First-principles data

r²SCAN+rVV10 gives WSe2(0001)/SnF4(001), coincidence cell 2 a work of separation of 0.242 J/m^2, a minimum distance across the interface d_min of 3.08 Å and an interfacial dipole of -1.83 eV.
r²SCAN+rVV10 gives WO3(001)/SrMnO3(100) a work of separation of 0.631 J/m^2, a minimum distance across the interface d_min of 1.93 Å and an interfacial dipole of 0.150 eV.
r²SCAN+rVV10 predicts that Sn2S3(001)/Bi2Te3(0001) has a work of separation of 0.232 J/m^2, a minimum distance across the interface d_min of 3.59 Å and an interfacial dipole of 0.184 eV.
r²SCAN+rVV10 gives ZnFe2O4(100)/K2UO4(001) a work of separation of 1.30 J/m^2, a minimum distance across the interface d_min of 1.83 Å and an interfacial dipole of 2.77 eV.
r²SCAN+rVV10 gives Fm-3m KBr(110) on C2/m Na5NpO6(010) a work of separation of 0.387 J/m^2, a minimum distance across the interface d_min of 2.74 Å and an interfacial dipole of 1.03 eV.
r²SCAN+rVV10 gives LuHCl in bilayer form a work of separation of 0.239 J/m^2, an interlayer shear force constant per unit area of 12.5 GPa/nm and a vdW gap between facing atomic planes of 3.00 Å.
r²SCAN+rVV10 predicts that the fluorite-type ThO2(110)/Sb(0001) interface (remark: this method failed a lab check: a work of adhesion's change between two substrates) has a work of separation of 0.410 J/m^2, an adhesion work (no more than twice the surface energy of the metal) of 0.406 J/m^2 and a contact angle (CA) of 69.4 deg.
r²SCAN+rVV10 gives Sb2Se3(100)/PbS(100) a work of separation of 0.293 J/m^2, a minimum distance across the interface d_min of 3.25 Å and an interfacial dipole of 0.0296 eV.